Computed values

In the lab, undoped CuAlSe2 (chalcopyrite, I-42d) shows a band gap of 2.7 eV (direct). GW (G0W0@r2SCAN) predicts that Al-site Bi in chalcopyrite CuAlSe₂ [I4̄2d] (on 1 of 8 sublattice sites) has a calculated widest band gap in the vicinity of the Fermi level of 1.692 eV and a calculated gap between the highest occupied and lowest unoccupied levels of 1.692 eV.
PBEsol gives a neutral Cu vacancy (16-fold site) in ScCu5 [F-43m] (48-atom cell) (remark: doubtful: a label or description may not fit the structure that was computed) a density of electronic states g(E) within roughly 0.4 eV on either side of the Fermi level of 0.514 states/eV per atom.
HSE06 gives a (10-10) film of Li3LaAs2 (ca. 11 Å thick, outermost lithium exchanged for silver) a valence band maximum below the vacuum level of 5.04 eV.
r2SCAN+SOC predicts that a neutral Ti vacancy (site 3 of 4) in Hf2Ti6C5 [Cm] (26-atom cell, from the pure elements) (remark: doubtful: it includes the strain energy of another functional's geometry) has an energy of formation of 6.03 eV.
PBEsol gives a neutral native Ba interstitial (Ba_{i}) in Ba3VO5 [I4/mcm] (supercell of 36 atoms) (remark: doubtful: the moment doesn't fit the electron count, so bands are partly filled on this k-mesh) a density of electronic states g(E) within roughly 0.4 eV on either side of the Fermi level of 0.344 states/eV per atom, a spin polarization near E_F of 53.01 %, a M_tot per cell of 5.464 μB and a maximum local spin moment of 0.916 μB.
LDA predicts that Pb substituting for Zn in chalcopyrite ZnSiP2 [I-42d] (1 in 8) has a maximum local spin moment of 0.000 μB.
PBEsol gives a Ta atom occupying a Mo lattice site (Ta_{Mo}) in MgScMoO4 [Imma] (12.5% Ta substitution) (remark: doubtful: the cells may differ in a second way, such as a distortion that only some of them made, so their differences needn't come from the stated change) a density of electronic states g(E) within roughly 0.4 eV on either side of the Fermi level of 0.343 states/eV per atom.
PBEsol predicts that Hf3Ti2NbCoSb2 [Amm2] has a cell volume per atom of 18.6 Å3/atom.